[a tunnelling model on r2SCAN (VASP, relaxed, k points: 4)] B-doped a-Ti0.50Si0.50/Si contact (sample 1, dopant on Si site 1 in plane 5, with 4 Si neighbors): common logarithm of the specific contact resistance ρc in Ω·cm² = -9.34
[a tunnelling model on r2SCAN (VASP, relaxed)] As for Si in plane 4 (site 1, with 4 Si as neighbours) at a contact of amorphous Ti0.50Si0.50 on Si, wide sample 8: common logarithm of the specific contact resistance ρc in Ω·cm² = -9.31
[a tunnelling model on HSE06 + SOC] amorphous Ti0.50Si0.50 contact on Si (wide sample 8) with S in place of the Si atom at site 15 in the film (adjacent to 6 Ti and 2 Si): common logarithm of the specific contact resistance ρc in Ω·cm² = -8.92
[a tunnelling model on HSE06 + SOC] P for Si in plane 2 (site 1, with 1 Ti and 4 Si as neighbours) at a contact of amorphous Ti0.50Si0.50 on Si, sample 11: common logarithm of the specific contact resistance ρc in Ω·cm² = -9.19
[a tunnelling model on r2SCAN (VASP, relaxed)] Ga_i in the a-Ti0.50Si0.50 layer of a contact to Si (site 2, coordination 2 Ti + 5 Si, sample 25): common logarithm of the specific contact resistance ρc in Ω·cm² = -8.71
[a tunnelling model on HSE06 + SOC] substitutional Se on Ge site 3, coordinated by 1 Ti, 2 Ge and 1 Si, in atomic layer 1 of the Si0.5Ge0.5/amorphous Ti0.33(Si,Ge)0.67 interface (sample 2): common logarithm of the specific contact resistance ρc in Ω·cm² = -9.28
[a tunnelling model on r2SCAN (our DFT code, on VASP's structure)] Al-doped a-Ti0.50Si0.50/Si contact (sample 9, dopant on Si site 4 in plane 4, with 4 Si neighbors): common logarithm of the specific contact resistance ρc in Ω·cm² = -9.21
[a tunnelling model on r2SCAN (VASP, relaxed, force limit: 0.01, spin orbit: False)] In-doped a-Ti0.33Si0.67/Si contact (sample 2, dopant on Si site 1 in plane 4, with 4 Si neighbors): common logarithm of the specific contact resistance ρc in Ω·cm² = -9.34
[a tunnelling model on HSE06 + SOC] P for Si in plane 3 (site 1, with 2 Ge and 2 Si as neighbours) at a contact of amorphous Ti0.50(Si,Ge)0.50 on Si0.5Ge0.5, sample 1: common logarithm of the specific contact resistance ρc in Ω·cm² = -9.46
[a tunnelling model on r2SCAN (VASP, relaxed)] B-doped a-Zr0.50Si0.50/Si contact (sample 1, dopant on Si site 3 in plane 3, with 4 Si neighbors): common logarithm of the specific contact resistance ρc in Ω·cm² = -9.32
[a tunnelling model on HSE06 + SOC] Ga-doped a-Ti0.50(Si,Ge)0.50/Si0.5Ge0.5 contact (wide sample 10, dopant on Si site 1 in plane 1, coordination: 3 Ge + 1 Si): common logarithm of the specific contact resistance ρc in Ω·cm² = -9.06
[a tunnelling model on HSE06 + SOC] P for Si in plane 4 (site 1, with 4 Si as neighbours) at a contact of amorphous Co0.50Si0.50 on Si, sample 3: common logarithm of the specific contact resistance ρc in Ω·cm² = -9.45
[a tunnelling model on r2SCAN (VASP, relaxed)] As-doped a-Ti0.50(Si,Ge)0.50/Si0.5Ge0.5 contact (wide sample 1, dopant on Si site 1 in plane 4, coordination: 2 Ge + 2 Si): common logarithm of the specific contact resistance ρc in Ω·cm² = -9.25
[a tunnelling model on HSE06 (VASP, unrelaxed)] Sb-doped a-Ni0.50Si0.50/Si contact (sample 3, dopant on Si site 1 in plane 3, with 4 Si neighbors): common logarithm of the specific contact resistance ρc in Ω·cm² = -9.35
[a tunnelling model on HSE06 (VASP, unrelaxed)] C substituting for Ge in plane 2 (site 5, 3 Ge and 1 Si neighbors) at the a-Ti0.50(Si,Ge)0.50/Si0.5Ge0.5 interface, wide sample 9: common logarithm of the specific contact resistance ρc in Ω·cm² = -8.50
[a tunnelling model on HSE06 + SOC] amorphous Ti0.50(Si,Ge)0.50 contact to Si0.5Ge0.5 with Ge replaced by B at film site 3 (neighbouring atoms 4 Ti and 3 Si, wide sample 3): common logarithm of the specific contact resistance ρc in Ω·cm² = -8.71
[a tunnelling model on HSE06 + SOC] Al in a void of the film (site 1, with 1 Ti, 2 Ge and 1 Si as neighbours) at a contact of amorphous Ti0.50(Si,Ge)0.50 on Si0.5Ge0.5, sample 11: common logarithm of the specific contact resistance ρc in Ω·cm² = -8.94
[a tunnelling model on HSE06 + SOC] P_i in the a-Pt0.50Si0.50 layer of a contact to Si (site 3, coordination 5 Pt + 3 Si, sample 3) (remark: the film changed): common logarithm of the specific contact resistance ρc in Ω·cm² = -8.54
[a tunnelling model on r2SCAN (VASP, relaxed)] Sn for Si in plane 4 (site 8, with 4 Si as neighbours) at a contact of amorphous Ti0.50Si0.50 on Si, wide sample 9: common logarithm of the specific contact resistance ρc in Ω·cm² = -9.15
[a tunnelling model on r2SCAN (our DFT code, unrelaxed)] In_Si in layer 1 of the a-Ti0.50(Si,Ge)0.50/Si0.5Ge0.5 contact (wide sample 9, site 2, coordination: 1 Ti, 1 Ge, 3 Si): common logarithm of the specific contact resistance ρc in Ω·cm² = -9.19
[a tunnelling model on r2SCAN (VASP, relaxed)] In_Si at the a-Co0.50Si0.50/Si contact (sample 1, plane 1, site 2, neighbours: 3 Co, 4 Si): common logarithm of the specific contact resistance ρc in Ω·cm² = -9.16
[a tunnelling model on r2SCAN (VASP, relaxed)] Sb for Si in plane 1 (site 2, with 2 Ge and 2 Si as neighbours) at a contact of amorphous Ti0.50(Si,Ge)0.50 on Si0.5Ge0.5, sample 11: common logarithm of the specific contact resistance ρc in Ω·cm² = -9.31
[a tunnelling model on HSE06 + SOC] Ga for Si in the film (site 10, with 7 Ni and 2 Si as neighbours) at a contact of amorphous Ni0.50Si0.50 on Si, sample 3: common logarithm of the specific contact resistance ρc in Ω·cm² = -9.17
[a tunnelling model on r2SCAN (VASP, relaxed)] C_Si in the film at the a-Ni0.50Si0.50/Si interface (sample 3, site 3, neighbors: 3 Ni, 2 Si): common logarithm of the specific contact resistance ρc in Ω·cm² = -8.75
[a tunnelling model on HSE06 + SOC (our DFT code)] Sb-doped a-Pt0.50Si0.50/Si contact (sample 1, dopant on Si site 1 in plane 4, with 4 Si neighbors): common logarithm of the specific contact resistance ρc in Ω·cm² = -9.38
[a tunnelling model on HSE06 + SOC] Sb-doped a-Ti0.50Si0.50/Si contact (sample 14, dopant on Si site 4 in plane 3, with 4 Si neighbors): common logarithm of the specific contact resistance ρc in Ω·cm² = -9.22